Simulation summary

Ge2Sb2Te5(0001)/Cu2SiS3(010) stack / r2SCAN+rVV10 / work of separation per unit area 0.257 J m-2 / minimum interfacial distance 2.74 angstrom / interface dipole (ID) -0.838 eV
Pm-3m MgPd(111) on Fm-3m Au(111) / r2SCAN+rVV10 / work of separation per unit area 2.57 J m-2 / minimum interfacial distance 2.64 angstrom / contact potential difference V_CPD -0.811 eV
AlTaO4(010)/RuSi(110) stack / r2SCAN+rVV10 / work of separation per unit area 1.20 J m-2 / minimum interfacial distance 1.77 angstrom / interface dipole (ID) -1.91 eV
Fd-3m Si(100) on Cmc21 Bi2GeO5(110), fit 2 / r2SCAN+rVV10 / work of separation per unit area 1.48 J m-2 / minimum interfacial distance 1.64 angstrom / interface dipole (ID) 1.64 eV
Cmcm ScGe2(001) on F-43m GaN(110) / r2SCAN+rVV10 (remark: this method failed a lab check: work of separation) / work of separation per unit area 1.89 J m-2
PdAs2(100)/Ru(10-10) stack / r2SCAN+rVV10 / work of separation per unit area 3.44 J m-2 / minimum interfacial distance 2.40 angstrom / contact potential difference V_CPD 0.343 eV
AgMg(110)/Mo2C(111) / r2SCAN+rVV10 / interface separation energy 2.34 J m-2 / adhesion work (no more than twice the surface energy of the metal) 2.18 J m-2 / contact angle θ 0 ° / interfacial spacing d 1.83 angstrom
Fd-3m ZrMo2(110) on Pnma Sb2S3(100), fit 2 / r2SCAN+rVV10 (remark: this method failed a lab check: work of separation) / work of separation per unit area 3.39 J m-2